{"formula": "Te4S", "sg": "P3221", "xc": "r2SCAN", "ΔHf [eV/atom]": 0.02}
{"formula": "TcIr₂", "sg": "Cmcm, #63", "xc": "r2SCAN", "ΔHf [eV/atom]": -0.24}
{"formula": "K₂UTiO₆", "sg": "C2/m, #12", "xc": "r2SCAN", "ΔHf [eV/atom]": -3.00}
{"formula": "AlB2-type niobium diboride", "xc": "r2SCAN+rVV10", "ΔHf [eV/atom]": -0.77, "experiment": "formation enthalpy = -251.2 kJ/mol (298 K)"}
{"formula": "RbTlC₄O₄", "sg": "Cm, #8", "xc": "r2SCAN", "ΔHf [eV/atom]": -0.88}
{"formula": "MgGeTeO₆", "sg": "P312, #149", "xc": "r2SCAN", "ΔHf [eV/atom]": -1.79}
{"formula": "ThOSe", "sg": "P4/nmm", "xc": "r2SCAN+rVV10", "ΔHf [eV/atom]": -3.27}
{"formula": "GaSCl", "sg": "Pnnm, #58", "xc": "r2SCAN+D4", "ΔHf [eV/atom]": -1.08}
{"formula": "Cs₂(HF₂)Br", "sg": "C2/m, #12", "xc": "r2SCAN+rVV10", "ΔHf [eV/atom]": -2.31}
{"formula": "SrGeP₂S₆", "sg": "P2₁, #4", "xc": "r2SCAN+rVV10", "ΔHf [eV/atom]": -0.80}
{"formula": "RbAl3Te5", "sg": "Cm", "xc": "r2SCAN+rVV10", "ΔHf [eV/atom]": -0.69}
{"formula": "NaSrTi2VSiO10", "sg": "C2", "xc": "r2SCAN", "ΔHf [eV/atom]": -3.06}